Calculated properties

Within PBEsol, Al$_{2}$As$_{3}$In$_{6}$N$_{4}$P (space group #8) is found to have a formation energy of -0.08 eV per atom. Within optB88-vdW, In$_{2}$Se$_{3}$Sn (space group #11) is found to have a formation energy of -0.42 eV per atom. Ca$_{4}$InMg$_{6}$Zn$_{3}$ (space group #1) was studied in r2SCAN, where its formation energy equals -0.20 eV per atom. Be$_{4}$CdS$_{2}$Te$_{6}$Zn$_{3}$ (space group #42) was studied in MACE-MPA-0 (machine-learned potential), where its formation energy equals -0.47 eV per atom. Within HSE06, AsFe$_{3}$ (space group #221) (remark: doubtful: it includes the strain energy of another functional's geometry) is found to have a formation energy of -0.09 eV per atom. Within r²SCAN+SOC, PdSi$_{2}$Ti$_{2}$ (space group #127) (remark: doubtful: it includes the strain energy of another functional's geometry) is found to have a formation energy of -0.81 eV per atom. Sn3SiSe8 (space group C222) was studied in r2SCAN, where its formation energy equals -0.15 eV per atom. Within PBEsol, Bi$_{2}$La$_{3}$Se (space group #164) is found to have a formation energy of -1.37 eV per atom. Within LDA, In$_{5}$Ti$_{2}$Zr (space group #139) (remark: doubtful: it includes the strain energy of another functional's geometry) is found to have a formation energy of -0.28 eV per atom. Within r²SCAN+D3(BJ), AuGaS$_{2}$ (space group #166) is found to have a formation energy of -0.56 eV per atom. CdHg4S5 (space group Cm) was studied in r2SCAN, where its formation energy equals -0.35 eV per atom. Within LDA, O$_{4}$PtSn (space group #109) (remark: doubtful: it includes the strain energy of another functional's geometry) is found to have a formation energy of -1.47 eV per atom.